DFT results

the gas-phase dissociation BMe(OH)2⁺ → BMe(OH)⁺ + OH was studied in ωB97M-V//ωB97X-D3(BJ) (remark: not checked against measurements), where its 0 K dissociation energy equals 1.87 eV.
Within ωB97M-V//ωB97X-D3(BJ), H⁺ elimination from InHF⁺ in vacuum to yield InF (remark: not checked against measurements) is found to have a 0 K dissociation energy of 6.51 eV.
Within ωB97M-V//ωB97X-D3(BJ), H⁺ elimination from SnH$_3$(SiH$_3$)⁺ in vacuum to yield SnH$_2$(SiH$_3$) (remark: not checked against measurements) is found to have a 0 K dissociation energy of 7.46 eV.
the gas-phase dissociation CF3CF=CH2⁻ → CH2CFCF2 + F⁻ (parent molecule: 2,3,3,3-tetrafluoropropene) was studied in ωB97M-V//ωB97X-D3(BJ) (remark: not checked against measurements; the ion is at best metastable), where its 0 K dissociation energy equals 1.27 eV.
Within ωB97M-V//ωB97X-D3(BJ), the gas-phase fragmentation of precursor ion MoF$_5$(OH)⁺ to product ion MoF$_5$⁺ and neutral OH (remark: not checked against measurements) is found to have a 0 K dissociation energy of 1.13 eV.
Within ωB97M-V//ωB97X-D3(BJ), the gas-phase dissociation InMe3(NCMe)⁻ → InMe2(NCMe)⁻ (as loosely held pieces) + CH3 (NCMe: acetonitrile) (remark: not checked against measurements) is found to have a 0 K dissociation energy of 1.66 eV.
the gas-phase dissociation SnMe3(OiPr)⁻ → SnMe2(OiPr) + CH3⁻ was studied in ωB97M-V//ωB97X-D3(BJ) (remark: not checked against measurements; the ion is at best metastable), where its 0 K dissociation energy equals 2.57 eV.
the gas-phase dissociation InH3(SMe2)⁺ (in loosely held pieces) → InH2(SMe2)⁺ + H was studied in ωB97M-V//ωB97X-D3(BJ) (remark: not checked against measurements; DFT may falsely share the charge between the ion's pieces), where its 0 K dissociation energy equals 0.44 eV.
Within ωB97M-V//ωB97X-D3(BJ), the gas-phase dissociation COBr2⁺ (in loosely held pieces) → COBr⁺ + Br (remark: not checked against measurements) is found to have a 0 K dissociation energy of 0.22 eV.
the gas-phase dissociation PH(tBu)⁻ → P(tBu) + H⁻ was studied in ωB97M-V//ωB97X-D3(BJ) (remark: not checked against measurements), where its 0 K dissociation energy equals 3.62 eV.
Within ωB97M-V//ωB97X-D3(BJ), the gas-phase dissociation B(CH2Ph)Cl2⁻ → BCl2 + CH2Ph⁻ (remark: not checked against measurements) is found to have a 0 K dissociation energy of 3.38 eV.
Within ωB97M-V//ωB97X-D3(BJ), the gas-phase dissociation CuH(hfac)⁻ → Cu(hfac) + H⁻ (hfac: hexafluoroacetylacetonato) (remark: not checked against measurements; the double hybrid and the other functionals disagree) is found to have a 0 K dissociation energy of 3.87 eV.
the gas-phase dissociation CH2=CMeCOOMe⁺ → CH3C(CH2)CO + OCH3⁺ (rearranged) (parent molecule: methyl methacrylate) was studied in ωB97M-V//ωB97X-D3(BJ) (remark: not checked against measurements), where its 0 K dissociation energy equals 1.93 eV.
the gas-phase fragmentation reaction [W(CO)$_3$(NH$_3$)]⁺ → [NH$_3$]⁺ + W(CO)$_3$ was studied in ωB97M-V//ωB97X-D3(BJ) (remark: not checked against measurements; far from the other functionals), where its 0 K dissociation energy equals 4.78 eV.
the gas-phase dissociation HfMeCl3⁻ → HfMeCl2⁻ + Cl was studied in ωB97M-V//ωB97X-D3(BJ) (remark: not checked against measurements), where its 0 K dissociation energy equals 5.18 eV.
F⁺ elimination from RhHF$_2$⁺ in vacuum to yield RhHF was studied in ωB97M-V//ωB97X-D3(BJ) (remark: not checked against measurements), where its 0 K dissociation energy equals 10.49 eV.
Within ωB97M-V//ωB97X-D3(BJ), the gas-phase dissociation InH(NH3)⁻ (in loosely held pieces) → In(NH3)⁻ (as loosely held pieces) + H (remark: not checked against measurements) is found to have a 0 K dissociation energy of 2.53 eV.
the gas-phase dissociation MgCp(SH)⁺ → Mg(SH)⁺ + Cp was studied in ωB97M-V//ωB97X-D3(BJ) (remark: not checked against measurements), where its 0 K dissociation energy equals 2.17 eV.
the gas-phase reaction GeH$_3$(CF$_3$)⁻ → GeH$_2$(CF$_3$)⁻ + H was studied in ωB97M-V//ωB97X-D3(BJ) (remark: not checked against measurements; the ion is at best metastable), where its 0 K dissociation energy equals 0.79 eV.
the gas-phase dissociation AlH2(tBu)⁻ → AlH(tBu) + H⁻ was studied in ωB97M-V//ωB97X-D3(BJ) (remark: not checked against measurements), where its 0 K dissociation energy equals 3.11 eV.
the gas-phase dissociation Sn(OtBu)3⁻ → Sn(OtBu)2 + OtBu⁻ was studied in ωB97M-V//ωB97X-D3(BJ) (remark: not checked against measurements), where its 0 K dissociation energy equals 2.70 eV.
Within ωB97M-V//ωB97X-D3(BJ), the gas-phase dissociation AsI⁻ → As + I⁻ (remark: not checked against measurements) is found to have a 0 K dissociation energy of 0.60 eV.
F⁺ elimination from CF$_2$Br⁺ in vacuum to yield CFBr was studied in ωB97M-V//ωB97X-D3(BJ) (remark: not checked against measurements), where its 0 K dissociation energy equals 13.15 eV.
Within ωB97M-V//ωB97X-D3(BJ), the gas-phase dissociation NiH2⁺ (rearranged) → NiH⁺ + H (remark: not checked against measurements) is found to have a 0 K dissociation energy of 3.28 eV.
O⁺ elimination from RuO$_2$F$_2$⁺ in vacuum to yield RuOF$_2$ was studied in ωB97M-V//ωB97X-D3(BJ) (remark: not checked against measurements), where its 0 K dissociation energy equals 5.86 eV.
Within ωB97M-V//ωB97X-D3(BJ), H⁺ elimination from C$_6$HF$_5$⁺ in vacuum to yield C$_6$F$_5$ (parent molecule: pentafluorobenzene) (remark: not checked against measurements) is found to have a 0 K dissociation energy of 9.14 eV.
Within ωB97M-V//ωB97X-D3(BJ), the gas-phase dissociation InMe(dmae)⁻ → InMe⁻ + dmae (dmae: 2-dimethylaminoethoxo) (remark: not checked against measurements) is found to have a 0 K dissociation energy of 3.60 eV.
the gas-phase dissociation Sb(OMe)2⁻ → Sb(OMe) + OCH3⁻ was studied in ωB97M-V//ωB97X-D3(BJ) (remark: not checked against measurements), where its 0 K dissociation energy equals 2.57 eV.
Within ωB97M-V//ωB97X-D3(BJ), the gas-phase dissociation TiF4(NCMe)⁺ (rearranged) → TiF3(NCMe) + F⁺ (NCMe: acetonitrile) (remark: not checked against measurements) is found to have a 0 K dissociation energy of 11.71 eV.
the gas-phase reaction ScCl$_2$I⁻ → ScCl$_2$⁻ + I was studied in ωB97M-V//ωB97X-D3(BJ) (remark: not checked against measurements), where its 0 K dissociation energy equals 4.06 eV.
Within ωB97M-V//ωB97X-D3(BJ), the gas-phase dissociation RhCp(CO)(NMe3)⁻ → RhCp(NMe3)⁻ + CO (remark: not checked against measurements; the double hybrid and the other functionals disagree; a ground state's spin is unsure) is found to have a 0 K dissociation energy of 2.21 eV.
the gas-phase dissociation Hf(MeCp)2Me⁺ → Hf(MeCp)Me⁺ + MeCp was studied in ωB97M-V//ωB97X-D3(BJ) (remark: not checked against measurements), where its 0 K dissociation energy equals 5.24 eV.